Simulation summary

reaction C3F6(g) + e⁻ → CF2CFCF2(g) + F⁻(g), parent molecule: hexafluoropropene | CCSD(T)//ωB97X-D3(BJ) (remark: not checked against measurements) | thermochemical reaction threshold ΔE(0 K) 1.77 eV
gas-phase reaction In(CH2SiMe3)Cl2 → InCl2 + CH2SiMe3 | ωB97M-V//PBE0-D3(BJ) (remark: not checked against measurements) | bond dissociation enthalpy at 298 K 273.6 kJ mol⁻¹ | ΔrG (298 K, 1 bar) 217 kJ mol⁻¹ | ΔrG (500 K, 1 bar) 176 kJ mol⁻¹ | ΔrG (700 K, 1 bar) 135 kJ mol⁻¹
O adatom on the mixed Ni/Si-terminated NiSi(111) surface, axes b < a < c, the most weakly bound atom of an adsorbed layer of 10.4 O atoms/nm² (8 per cell), with the others left on the surface, most stable site | rev-vdW-DF2 (remark: the layer reconstructs the surface, and other reconstructions may be lower) | height h of O above the top atoms of the bare surface 1.04 Å | shortest d(O–Si) 1.72 Å | d(O–O) to the nearest other atom of the adlayer 2.61 Å | O Bader charge -1.51 e
hydrogenated amorphous silicon carbonitride (a-SiCN:H, 39 at.% H, Si36N22C28H54 cell), one CO molecule, at one cell's bottleneck, in a ring of 12 Si, 5 C and 7 N atoms, centred 1.38 Å from the nearest atom of the undisturbed glass, closest contact C to H 2.02 Å | r²SCAN+rVV10 (remark: not checked against measurements; the glass is a bond-switching model; for the intact gas, which may also react with the glass) | percolation barrier for permeation through the glass, measured from the free gas 1.31 eV | diffusion activation energy ED (maximum along the most favourable pathway through the glass, measured from the most stable site) 1.68 eV | ZPE correction to the permeation barrier 0.05 eV
CsCl-type AlRu, Re substituting for Al | RPBE (remark: not checked against measurements) | V_rel 2.0 Å^3 | strain derivative of the formation energy under tensile biaxial strain in the (001) plane -26 meV/% | ∂E_form/∂ε for [100] uniaxial loading with free lateral relaxation, tensile strain positive -9 meV/%
amorphous SiO2 with 4.1 × 10¹⁴ F atoms/cm², reaction RuO4 → RuO4* (with its Ru=O added across a bond of the surface's Si, which opens), supercell area 1.45 nm², p_gas = 10 Pa | transition-state theory on rev-vdW-DF2//r²SCAN+rVV10 (remark: this method missed its lab check on sticking probabilities; a higher saddle may lie on the way; an unconfirmed saddle; one patch of a glass that a learned potential made; the slab has a lower form; with estimated vibrations) | Arrhenius activation energy Ea with the adsorbed state as initial state, T = 250 °C 0.99 eV | base-10 logarithm of the unimolecular rate constant from the adsorbed state in s⁻¹ at 250 °C 1.6 | log10 of the forward rate per site in s⁻¹ at 250 °C, ignoring the reverse reaction -6.5
gas-phase reaction TaEt3 → TaEt2 + Et | PBE0-D3(BJ) (remark: a ground state's spin is unsure) | bond dissociation enthalpy at 298 K 271.9 kJ mol⁻¹ | ΔrS(298 K, 1 bar) 181 J/(mol K)
amorphous-phase InGaZnO4, Zn atom (bonded to 4 O; 3.24 Å from the defect) at interstitial H (charge -1; as H on metal; nearest metals Ga at 1.6 Å, In at 2.5 Å, In at 2.8 Å, In at 3.1 Å and Ga at 3.2 Å) | DFT-r2SCAN (remark: not checked against measurements; a learned potential made the glass; usually not the lowest form at this charge; without the cell's charged background, about 0.2 eV higher per unit of positive charge; with the core hole its sign may differ) | Zn 1s XPS binding energy shift (initial-state approximation) referenced to the mean of all Zn sites in the defect-free film -0.04 eV | initial-state contribution to the Zn 1s binding energy shift, referenced to the same atom with no defect present -0.09 eV